First-principles data

formula & case & method & remark & result \\
\hline
P21/c-phase ZrO$_{2}$ with 12.5% of cation sites Al, 6.25% of cation sites Ti and 3.12% of O sites vacant to compensate charge & cell and ions relaxed to zero stress, single Zr$_{26}$Al$_{4}$Ti$_{2}$O$_{62}$ SQS cell & r2SCAN+rVV10 & - & density 5.408 g/cm³; effective polar optical phonon frequency 337 cm^-1 \\
SiI$_{3}$(ads) → SiI$_{2}$(ads) + I(ads) on NiSi(111) with mixed Ni/Si termination & - & harmonic transition-state theory on r2SCAN+rVV10//rev-vdW-DF2 & the same calculation in rev-vdW-DF2 missed its lab check on barriers & log₁₀ of the forward rate constant k$_{f}$ (s⁻¹) at 200 °C 12.0; log₁₀ of the forward rate constant k$_{f}$ (s⁻¹) at 300 °C 12.1; log₁₀ of the forward rate constant k$_{f}$ (s⁻¹) at 400 °C 12.2 \\
P2O5-SiO2 glass with an atomic ratio Si:P of 8:1 (model composition Si$_{32}$P$_{4}$O$_{74}$) & one H2 molecule, TS at one cell's bottleneck, 9 Si/1 P/10 O ring, center 2.13 Å from nearest undisplaced glass atom, min. contact H–O 2.35 Å & r2SCAN+rVV10 & the glass is a bond-switching model & guest harm. vib. freq. (highest, glass fixed) 4390 cm^-1; rigid-host harmonic frequency ω of guest mode 2 (in descending order of frequency) 720 cm^-1; harmonic wavenumber ν̃ of the 3rd highest guest mode in a rigid glass matrix 640 cm^-1; 4th highest harmonic normal-mode frequency of the gas species with the glass network fixed 340 cm^-1; 5th highest harmonic normal-mode frequency of the gas species with the glass network fixed 310 cm^-1 \\
melt-quenched amorphous InGaZnO$_{4}$ (quench rate 270 K/ps) & O atom (neighbours Ga at 1.87 Å (which has 4 O), Ga at 2.09 Å (5 O), Zn at 2.15 Å (4 O), Zn at 2.29 Å (5 O), In at 2.32 Å (6 O)), defect-free, quenched sample 4, rearranged to a lower-energy structure, broadened by 1 eV, energy axis aligned to the experimental ZnO peak & r2SCAN with half a core hole & not checked against measurements; a learned potential made the glass & maximum cross-section σ$_{max}$ of the 1st of 3 O K-edge absorption peaks 1.51 Mb; O K-edge absorption cross section at the 2nd of 3 peaks 1.09 Mb; photoabsorption cross-section σ at the 3rd of 3 O K-edge peaks 0.93 Mb \\
SiH$_{2}$Cl$_{2}$ on clean RuAl(110) & molecular adsorbate, areal density 1.00 nm⁻² & rev-vdW-DF2 & at best metastable, as a reacted form is lower in r2SCAN+rVV10 & shortest interfacial Cl-Ru bond, adsorbate Cl to substrate Ru 2.61 angstrom \\
polar o-phase (Pca21) Hf$_{0.5}$Zr$_{0.5}$O$_{2}$ (100) film with 6 layers of metal ions and vacuum on both sides & pristine surfaces, applied biaxial strain -1.5%, c-axis polarization, Hf and Zr occupying alternate cation planes & HSE06 on r2SCAN+rVV10 geometries & not checked against measurements & surface energy σ (mean of both faces, relative to the equally strained crystal) 1.46 J/m^2; excess energy over the strain-free bulk monoclinic polymorph (P21/c) 464.4 meV per cation; total energy of the uncleaved crystal at matching strain relative to that of undeformed monoclinic bulk (space group P21/c) 88.5 meV per cation; vacuum level difference between the polar faces (positive minus negative) -0.19 eV \\
amorphous oxide of In and Ga in the atomic ratio 1:2 & Ga atom (neighbours O at 1.82, 1.83 and 1.88 Å; nearest metal Ga at 3.03 Å; 1.87 Å from the defect) with the most spin in its sphere at an O vacancy (charge +1; the missing O was bonded to 2 In and 1 Ga; nearest metals Ga at 1.9 Å, In at 2.1 Å, In at 2.4 Å, Ga at 3.0 Å and Ga at 3.4 Å) & HSE06 on r2SCAN geometries & a learned potential made the glass; this form is never the stable one in HSE06 & s-like net spin within the atom's PAW radius 0.050 electrons; p-electron spin moment of the atom within its PAW sphere 0.069 electrons; d component of the site-projected spin magnetisation (PAW sphere) 0.014 electrons \\
bare Ge(100), with buckled dimers (p(2×2)) & C atom (in C9H24HfN3; bonded to 3 H and C; C-C 1.51 Å; one of 2 alike) of the adsorbed product of the step Hf(NEtMe)4 → Hf(NEtMe)3* + NEtMe*, coverage 0.78 per nm² & PBEsol ΔSCF on r2SCAN+rVV10 geometries & its lab check passed, but had no case like this; the product may have lower forms & binding energy E$_{b}$ of the carbon 1s level with respect to the vacuum level of the surface without adsorbates (calibrated to one measured line) 289.47 eV \\
surface reaction SiICH3(a) → SiCH3(a) + I(a) on the Si termination of hexagonal MoSi2(10-11) & - & harmonic transition-state theory on RPBE//rev-vdW-DF2 & the surface itself rearranges & log10(k$_{rev}$/s⁻¹) at 300 °C, per site at unit coverages 5.7 \\
pristine Cu(111) & band of the wag of CH2 bonded to C and S (mixed with the rock of CH3 bonded to C; one mode per cell) at the reacting site after the step EtSH → SEt* + H* (EtSH dissociates at a bond to H), cell area 0.9 nm² & DFT (PBEsol) & not checked against measurements; the product may have lower forms & infrared intensity I$_{⊥}$ (per cell, field perpendicular to the surface plane) 7.8 km/mol \\
InCl(OH$_{2}$)(g) dissociating to InCl(g) and H$_{2}$O(g) & - & r2SCAN-D4//ωB97X-D3(BJ) & not checked against measurements & BDE(0 K) 0.39 eV \\
bare Ru(0001) & reaction HfCp(NMe2)3 → C11H22HfN3* + H* (by C-H scission; HfCp(NMe2)3 = (cyclopentadienyl)tris(dimethylamido)hafnium) at a full inhibitor layer of methanethiol (bound by MeSH → CH3S* + ½ H2; 6.3 per nm²), 1.57 nm² cell, gas at 10 Pa & transition-state theory on rev-vdW-DF2//r2SCAN+rVV10 & not checked against measurements; a product has no bond to the surface, and might desorb; an unconfirmed saddle; assumes that the H is carried off; the inhibitors move aside, over an unknown barrier; with estimated vibrations & log10(r$_{net}$ / s⁻¹) per site at 150 °C, competing reactions neglected -21.1; log10(r$_{net}$ / s⁻¹) per site at 250 °C, competing reactions neglected -18.4; log10(r$_{net}$ / s⁻¹) per site at 350 °C, competing reactions neglected -16.6 \\
gas-phase dissociation GeH3(SiMe3) → GeH2(SiMe3) + H & - & r2SCAN-D4//ωB97X-D3(BJ) & not checked against measurements & BDE(0 K) 3.33 eV \\
fluorite CaF$_{2}$ & As$_{Ca}$ center & HSE06 hybrid DFT & - & PL FWHM (300 K, hole capture, initial charge 0) 0.92 eV \\
an extra Ir atom in amorphous Ni60Nb40 & relaxed from the largest voids, mean over sites & r2SCAN meta-GGA & not checked against measurements; a learned potential made the glass & solution energy with bulk iridium as the reference state -0.60 eV; solution energy at the saddle point of the lowest-barrier hop, relative to bulk Ir 0.93 eV \\
first transition state in the aqueous cleavage of the Ge-Ge bond of Ge(GeH3)(OH)2-GeH3 (a cluster model of germanium) by OH⁻ & 3 further explicit waters, etchant at 1 mol/L, associative path; at this point: Ge-O forms and H transfer & ωB97M-V/SMD//B3LYP-D4 & - & WBI of the Ge–Ge bond to the leaving group 0.94; intrinsic atomic orbital partial charge on the central germanium atom 0.91 e; intrinsic atomic orbital (IAO) charge of the departing germanium 0.25 e; Wiberg index of the developing Ge···O bond 0.13 \\